{"formula": "CsF6HgNa", "sg": "P312, no. 149", "xc": "PBEsol", "volume [Å³ per atom]": 20.9}